{"compound": "Si(110) surface with its remaining dangling bonds terminated by H", "system": "reaction GeCl2(g) → GeCl2* (addition to dangling bonds; the Ge atom bridges the two sites) at two bonded surface atoms (bare Si and bare Si), 1.25 nm² simulation cell", "method": "transition-state theory on RPBE//r2SCAN+rVV10", "remark": "r2SCAN+rVV10 missed its lab check on barriers; a barrierless path may exist; a lower path may exist", "base-10 logarithm of the per-site rate (s⁻¹, per free site) of barrier crossing from the gas at 1 Torr and 800 °C": 1.8, "base-10 logarithm of the per-site rate (s⁻¹, per free site) of barrier crossing from the gas at 1 Torr and 1000 °C": 1.8, "lg(k/s⁻¹), adsorbed state → TS, at 400 °C": 11.2, "lg(k/s⁻¹), adsorbed state → TS, at 600 °C": 11.5, "lg(k/s⁻¹), adsorbed state → TS, at 800 °C": 11.6, "lg(k/s⁻¹), adsorbed state → TS, at 1000 °C": 11.8}
{"compound": "β-Si3N4(0001) with 6.0 surface NH2 and 6.0 surface NH species per square nanometre", "system": "reaction N-AlCl2* + NH3 → N-AlCl(NH2)* + HCl (co-reactant's ligand exchange; following N-H* + AlCl3 → N-AlCl2* + HCl; the grafted Al is bonded to one N and two NH2 of the surface), 1.50 nm² simulation cell", "method": "transition-state theory on rev-vdW-DF2//r2SCAN+rVV10", "remark": "r2SCAN+rVV10 missed its lab check on barriers; the products lie above the transition state", "base-10 logarithm of the per-site rate (s⁻¹, per free site) of barrier crossing from the gas at 1 Torr and 100 °C": -3.8, "base-10 logarithm of the per-site rate (s⁻¹, per free site) of barrier crossing from the gas at 1 Torr and 200 °C": -2.5, "base-10 logarithm of the per-site rate (s⁻¹, per free site) of barrier crossing from the gas at 1 Torr and 300 °C": -1.6, "base-10 logarithm of the per-site rate (s⁻¹, per free site) of barrier crossing from the gas at 1 Torr and 400 °C": -1.0, "log₁₀ of the first-order rate constant for crossing the barrier from an intermediate, in s⁻¹, at 100 °C": 2.0, "log₁₀ of the first-order rate constant for crossing the barrier from an intermediate, in s⁻¹, at 200 °C": 4.3}
{"compound": "(101) surface of α-cristobalite SiO2 with a single-silanol density of 4.9 nm⁻²", "system": "etch step (*O)3Si(CH3) + HCl(g) → (*O)3SiCl + CH4(g) (HCl replacing CH3), lateral cell size: 1.63 nm²", "method": "transition-state theory on HSE06-D3(BJ)//r2SCAN+rVV10 with a ωB97M-V cluster correction", "remark": "r2SCAN+rVV10 missed its lab check on barriers", "log10 reaction rate (s⁻¹ per free site, from gas, 1 Torr, 25 °C)": -27.8, "log10 reaction rate (s⁻¹ per free site, from gas, 1 Torr, 250 °C)": -14.6, "log10 reaction rate (s⁻¹ per free site, from gas, 1 Torr, 600 °C)": -7.5, "log₁₀[k(25 °C)/s⁻¹] for reaction from the adsorbed complex": -24.0, "log₁₀[k(250 °C)/s⁻¹] for reaction from the adsorbed complex": -8.3, "log₁₀[k(600 °C)/s⁻¹] for reaction from the adsorbed complex": 0.0}
{"compound": "Si0.5Ge0.5(100), with OH on each dimer's Si and H on its Ge, on alternate sides of the row", "system": "etch step (*Ge)(*GeH)(*Si)Si(OH) + HF(g) → (*Ge)(*GeH)SiF(OH) + *SiH (HF breaking the Si-Si back bond), at the Si that starts bonded to O at 1.66, Si at 2.36, Ge at 2.40 and Ge at 2.47 Å, whose 2.36 Å bond breaks, 1.22 nm² cell", "method": "transition-state theory on RPBE//r2SCAN+rVV10", "remark": "r2SCAN+rVV10 missed its lab check on barriers; one random arrangement of the alloy", "log10 reaction rate (s⁻¹ per free site, from gas, 1 Torr, 250 °C)": -10.4, "log10 reaction rate (s⁻¹ per free site, from gas, 1 Torr, 600 °C)": -5.2, "log₁₀[k(25 °C)/s⁻¹] for reaction from the adsorbed complex": -15.0, "log₁₀[k(250 °C)/s⁻¹] for reaction from the adsorbed complex": -3.1, "log₁₀[k(600 °C)/s⁻¹] for reaction from the adsorbed complex": 3.2}